HSE06 gives Cl15Li31MnO8S (P4mm) a theoretical band gap of 4.61 eV.
HSE06 predicts that Al3AsSe6 (P31m) has a theoretical band gap of 2.60 eV.
HSE06 gives Al2CsCuTe4 (Ima2) a theoretical band gap of 2.57 eV.
r2SCAN gives Cs2H6LuRb (I4/m) a theoretical band gap of 3.31 eV.
HSE06 predicts that Al16Ga8In8O47Te (P1) has a theoretical band gap of 2.97 eV.
r2SCANh predicts that Mo2O3 (R-3c) has a theoretical band gap of 0.19 eV.
HSE06 predicts that Be2C2Si (P4_2/nmc) has a theoretical band gap of 1.70 eV.
HSE06 predicts that Zn2Mn3O8 (P4332) has a theoretical band gap of 3.61 eV.
HSE06 gives Ba6NiGe14Si9O54 (P3) a theoretical band gap of 3.24 eV.
r2SCAN gives Ge2O7Sn2 (P-1) a theoretical band gap of 2.38 eV.
Experimentally, YHO (fcc) has an optical gap of 3.6 eV (film, direct allowed transitions, approximate value). PBE0 gives YHO (P21/c) a theoretical band gap of 5.46 eV.
r2SCAN+rVV10 predicts that AgGa5S8 (P-4) has a theoretical band gap of 1.52 eV.
r2SCAN+rVV10 gives Ca2Cs3F7 (I4/mmm) a theoretical band gap of 4.56 eV.
HSE06 predicts that F18Pb3Y4 (P-42_1c) has a theoretical band gap of 6.61 eV.
DD-r2SCANH with spin-orbit coupling gives RuSeTe (Pbca) a theoretical band gap of 1.15 eV.
r2SCAN gives KBaScMoO6 (P42/mmc) a theoretical band gap of 2.01 eV.
r2SCAN predicts that Ga4Hf2N10NaSc3 (P3m1) has a theoretical band gap of 0.00 eV.
HSE06 gives AcGdLuNO3 (Pnma) a theoretical band gap of 2.52 eV.
r2SCAN gives HfMn2O7 (Pa-3) a theoretical band gap of 1.00 eV.
HSE06 predicts that HfTa2O7 (Ima2) has a theoretical band gap of 4.46 eV.
HSE06 predicts that As4SiTe7 (P-3m1) has a theoretical band gap of 0.36 eV.
DD-r2SCANH with spin-orbit coupling gives AlO20Ti5WZr3 (P1) a theoretical band gap of 2.35 eV.
HSE06 gives LiBaSr2CuSc2O5Te2 (I-4m2) a theoretical band gap of 2.98 eV.
HSE06 predicts that P2S6Th (P4_2/m) has a theoretical band gap of 3.50 eV.
HSE06 predicts that S7Se2 (P3_121) has a theoretical band gap of 2.76 eV.
r2SCAN+rVV10 gives B2O6SnZr (R-3) a theoretical band gap of 3.69 eV.
r2SCAN predicts that Ta8SeS (Cm) has a theoretical band gap of 0.00 eV.
PBEsol gives La2Y3Ni10Rh2 (Imm2) a theoretical band gap of 0.00 eV.
HSE06 predicts that ordered Mg0.75Zn0.25O (I4/mmm) has a theoretical band gap of 4.47 eV.
r2SCAN gives NaScSn (P4/nmm) a theoretical band gap of 0.48 eV.
HSE06 predicts that O4TaTl3 (P6_3) has a theoretical band gap of 3.61 eV.
HSE06 predicts that B4Ba2O11Sc2 (P2_1/c) has a theoretical band gap of 6.03 eV.